Lu3TlC [Pm-3m] | r2SCAN | modulus of elasticity in shear 82 GPa | Young's modulus 191 GPa